* the product complex of the gas-phase ligand exchange NiH(tmeda)Cl + SiH4 → NiH2(tmeda) + SiH3Cl, triplet; tmeda: tetramethylethylenediamine: ωB97M-V//ωB97X-D3(BJ) (ωB97X-V for some structures) (remark: not checked against measurements; a ground state's spin is unsure) ΔH_298 with respect to the isolated reactants 59.9 kJ mol⁻¹
* amorphous SiO2 with 4.1 OH per nm², band of the antisymmetric Si-O stretch of O bonded to C and Si (mixed with the O-C stretch of CH3 bonded to O; one mode per cell) at the reacting site after the step O-H* + SiPh(OMe)3 → O-SiPh(OMe)2* + MeOH, 1.5 nm² cell: rev-vdW-DF2 (remark: such values missed their lab check in r2SCAN+rVV10; one small patch, and a learned potential made the glass; the product may have lower forms) wave number (harmonic) 810 cm⁻¹
* clean (100)-oriented TiN surface, C atom (bonded to 3 H and Zn; one of 2 alike) of intact adsorbed ZnMe2, surface coverage 0.86 nm⁻²: PBEsol ΔSCF on r2SCAN+rVV10 geometries (remark: not checked against measurements; the hole is probably overscreened in this small cell) ΔBE(C 1s) + Φ(adsorbate-free surface), relative to C coordinated to 3 H and one Zn in gaseous ZnMe2 -2.36 eV
* substitutional Zn on an Hf site near the amorphous HfO$_2$/amorphous In$_3$GaZn$_2$O$_8$ interface, 1.7 Å from interface 2 into the amorphous HfO$_2$ layer, 6 O neighbours, Fermi level at the valence-band maximum of amorphous In$_3$GaZn$_2$O$_8$, elemental references hcp Zn and hcp Hf: HISS (remark: one site in one model; not converged with the cell's size; a hybrid's energy for a metal is a doubtful reference; not checked against measurements) defect formation energy E$_f$ for q = +2 5.72 eV, defect formation energy E$_f$ for q = -2 13.84 eV
* amorphous indium gallium zinc oxide with an atomic ratio of In:Ga:Zn = 1:3:2, O atom (neighbours Ga at 1.93 Å (which has 5 O), Ga at 1.94 Å (5 O), Zn at 2.04 Å (5 O), In at 2.16 Å (5 O)), melt-quench model no. 7, without defects, 1 eV smearing, energy calibration from the experimental ZnO peak position: LAK with a full core hole on r2SCAN geometries (remark: such values missed their lab check; a learned potential made the glass) O K-edge onset energy (σ = 0.25 Mb) 532.53 eV, spectral centroid E$_c$ of the oxygen K-edge absorption in the range 528 to 548 eV 538.96 eV, location of the 1st of 3 maxima in the O K-edge absorption cross-section 534.9 eV, energy of the 2nd of 3 peaks in the O K-edge XANES 539.9 eV, energy of the 3rd of 3 absorption maxima at the oxygen K edge 542.7 eV
* 2-atom Au cluster on the bare InP(110) surface, best structure from the search, no reaction with the substrate: DFT (PBEsol) (remark: the same calculation in r2SCAN+rVV10 missed its lab check; the program warned about an electronic state) energy gain per atom on clustering of isolated adatoms (positive if clustering is favourable) 0.58 eV, dissociation energy for loss of one atom as an isolated adatom 1.16 eV
* C49-TiSi$_2$(021), Si-terminated, with one Si at 5.1 Å depth replaced by Pd, a shortest, c intermediate, b longest axis: r2SCAN+rVV10 on rescaled rev-vdW-DF2 geometries (remark: the same calculation in rev-vdW-DF2 missed its lab check on pure metals; the real surface would probably be partly covered by its own adatoms) substitutional energy of Pd at the Si site (μ_Pd and μ_Si from the pure solids) 0.10 eV
* Al(C$_2$H$_5$)$_2$Cl on Al/Rh-terminated RhAl(110): detailed balance with unit sticking on rev-vdW-DF2 (remark: this method missed its lab check on binding energies) log10 k$_{des}$ (s⁻¹) at 200 °C -0.1
* ZB gallium arsenide, interstitial H paired with a Ga-on-As antisite, charge 0, spin 1/2, about Cs symmetry, nucleus: As with 4 Ga at 2.43 to 2.46 Å, 3.87 Å from the atom with the most spin: DD-PBE0 on HSE06 geometries (remark: the isotropic part lacks core polarization) ⁷⁵As isotropic hfcc 33.0 MHz, ⁷⁵As anisotropic hyperfine constant b (A∥ = a + 2b) 22.3 MHz
* 4H-silicon carbide, Sc-on-Si substitution paired with a Mg-on-Si substitution, 4H polytype, charge -1, spin 1, on the hexagonal site of Si and the quasi-cubic site of Si, about C1 symmetry, nucleus: Mg with 4 C at 2.06 to 2.14 Å, part of the defect, 2.09 Å from the atom with the most spin: r2SCAN on HSE06 geometries (remark: the ground state is unsure) ²⁵Mg quadrupolar coupling constant C$_Q$ -13.1 MHz, spin density integrated over the atom's Voronoi cell 0.068 electrons
* alpha-alumina, Re-on-Al substitution, N↑ − N↓ equivalent to 1 μB at q = +3 and 2 μB at q = +2: DD-r2SCAN (remark: such values missed their lab check) luminescence band width at 0 K for capture of an electron by the defect with charge +3 0.75 eV
* cubic zinc sulfide, Zn-vacancy-assisted migration of Zn-site Cu, path: the lowest for long-range travel, charge -3: DFT (PBEsol) (remark: the pair may not be bound; not checked against measurements) migration energy 1.15 eV, migration volume (positive if pressure raises the barrier) -0.9 Å^3, biaxial strain sensitivity of the activation energy for migration, (001) plane, tension positive, signed minimum over orientations -32 meV/%, rate of change of the diffusion barrier with equibiaxial tensile strain in the (001) plane, highest value over orientations 75 meV/%, (∂E$_m$/∂ε)_min over orientations, uniaxial stress along [110], tension positive -16 meV/%, upper limit over orientations of the slope of hopping barrier versus tensile strain, uniaxial loading along [110] 53 meV/%